Calculated properties

WC predicts that CuAl2Se4 (copper aluminum selenide) [Fd-3m] (remark: doubtful) has a density of electronic states g(E) within roughly 0.4 eV on either side of the Fermi level of 0.475 states/eV per atom.
PBE gives Hf2VN3 (hafnium vanadium nitride) [Immm] (without spin polarization) a density of electronic states g(E) within roughly 0.4 eV on either side of the Fermi level of 0.521 states/eV per atom.
r2SCAN predicts that orthorhombic triiron boride has a density of electronic states g(E) within roughly 0.4 eV on either side of the Fermi level of 0.478 states/eV per atom, a spin polarization near E_F of -39.52 % and a maximum site-projected spin moment of 2.695 μB.
RPBE predicts that the Fe-Pt-Pd compound Fe2PtPd [P4/mmm] (spin-polarized, FM) has a density of electronic states g(E) within roughly 0.4 eV on either side of the Fermi level of 0.707 states/eV per atom, a spin polarization near E_F of -53.78 % and a maximum site-projected spin moment of 3.126 μB.
LDA predicts that Pt8GeSi7 [Pm] has a density of electronic states g(E) within roughly 0.4 eV on either side of the Fermi level of 0.256 states/eV per atom.
r2SCAN predicts that Mo3VS7Se [Cm] (at 4 gigapascals) (remark: doubtful) has a density of electronic states g(E) within roughly 0.4 eV on either side of the Fermi level of 0.238 states/eV per atom.
PBEsol gives PdIr3GeSi [Pmma] a density of electronic states g(E) within roughly 0.4 eV on either side of the Fermi level of 0.567 states/eV per atom.
WC gives delta-molybdenum mononitride [P63mc] (uniaxial [0001] strain of +2%) a density of electronic states g(E) within roughly 0.4 eV on either side of the Fermi level of 0.433 states/eV per atom.
PBEsol predicts that the Fe-Co-In-Al compound Fe3Co6InAl2 [Immm] has a density of electronic states g(E) within roughly 0.4 eV on either side of the Fermi level of 0.512 states/eV per atom, a spin polarization near E_F of -13.83 % and a maximum site-projected spin moment of 2.744 μB.
optB88-vdW predicts that Co4NiSi10 (cobalt nickel silicide) [C2/m] ([010] axis strained by -3.6%, remaining dimensions unchanged) has a density of electronic states g(E) within roughly 0.4 eV on either side of the Fermi level of 0.284 states/eV per atom, a strain energy E_s of 14.73 meV per atom and a σ_uniaxial (tensile > 0) of -10.31 GPa.
PBE predicts that the Mn-Pt-Pd-Ni compound Mn2PtPd3Ni6 [Pmm2] has a density of electronic states g(E) within roughly 0.4 eV on either side of the Fermi level of 1.097 states/eV per atom, a spin polarization near E_F of -38.16 % and a maximum site-projected spin moment of 3.640 μB.
WC gives Hf3WO8 (hafnium tungsten oxide) [Pmmm] (remark: doubtful: the average over energy may be far from the value at the Fermi level itself, and can even change the other way) a density of electronic states g(E) within roughly 0.4 eV on either side of the Fermi level of 0.389 states/eV per atom.
WC predicts that TaPt3Se8 [P2/m] (remark: doubtful: the average over energy may be far from the value at the Fermi level itself, and can even change the other way) has a density of electronic states g(E) within roughly 0.4 eV on either side of the Fermi level of 0.365 states/eV per atom.
r2SCAN predicts that MoReS2Te2 [Imm2] (-1.2% isotropic strain within the (001) plane) has a density of electronic states g(E) within roughly 0.4 eV on either side of the Fermi level of 0.380 states/eV per atom, a strain energy E_s of 2.181 meV per atom and a mean in-plane stress (negative in compression) of -1.278 GPa.
optB88-vdW predicts that W3ReSe2Te6 [Pm] has a density of electronic states g(E) within roughly 0.4 eV on either side of the Fermi level of 0.351 states/eV per atom.
PBE gives Sn13Si3 (tin silicide) [P3m1] a density of electronic states g(E) within roughly 0.4 eV on either side of the Fermi level of 0.125 states/eV per atom.